DFT results

We ran GGA-PBEsol on the (110) face of TiB<sub>2</sub> in I4<sub>1</sub>/amd and found that its surface energy is 3.69 J/m².
When the (210) face of Ni<sub>7</sub>O<sub>8</sub> in Fm-3m is calculated with r²SCAN (remark: may be polar), the surface energy is 1.68 J/m².
When the (010) face of Ag<sub>2</sub>S<sub>3</sub> in Fdd2 is calculated with r²SCAN+rVV10, the surface energy is 0.33 J/m².
We ran r²SCAN on the (211) face of Mg<sub>2</sub>IrO<sub>4</sub> in Imma and found that its surface energy is 1.57 J/m².